DFT results

With RPBE//rev-vdW-DF2, we obtain for the dissociation step MoO₂(NH₂)Cl(ad) → MoO₂Cl(ad) + NH₂(ad) on β-Mo₂N(001) with mixed Mo/N termination (remark: this method puts whole depositions too far uphill) a reaction energy relative to isolated adsorbed species, without coadsorbate interactions of 0.75 eV.

Calculations on BCl₃ on a Si(100)-(2×1) slab whose dimers each hold one OH and one H, with all OH on the same side of the row (coverage 0.85 per nm², intact) with RPBE-D3//r2SCAN+rVV10 (remark: not checked against measurements; at best metastable, as a reacted form is lower in r2SCAN+rVV10) yield an E_ads (negative for stable adsorption) of -0.78 eV.

Calculations on a Co-for-Ga substitution in zinc-blende gallium arsenide (in its lowest form at each charge) with DFT-r2SCAN yield a triply degenerate eigenvalue of the elastic dipole tensor (q = -1, E_F = E_v, > 0 for dilatation of the crystal) of -2.1 eV.

Calculations on cyclo[CH(SiCl₂)CHCHCHCH]_ads → Cp_ads + SiCl₂_ads on PtSi(011) (Si termination, b < a < c) with harmonic transition-state theory on optB88-vdW//rev-vdW-DF2 (remark: the same calculation in rev-vdW-DF2 missed its lab check on barriers) yield a decadic logarithm of the forward rate coefficient in s⁻¹ at 200 °C of -1.6, a decadic logarithm of the forward rate coefficient in s⁻¹ at 300 °C of 1.0, a decadic logarithm of the forward rate coefficient in s⁻¹ at 400 °C of 2.9 and a log10 k_b (s⁻¹ per site, unit coverages) at 300 °C of 6.1.